## Sc5Pt6Cd (Immm), vacancy: Pt1
r2SCAN, with the LDA for the positron, unrelaxed results
remark: may be much too long
positron lifetime with Pt1 missing: 242 ps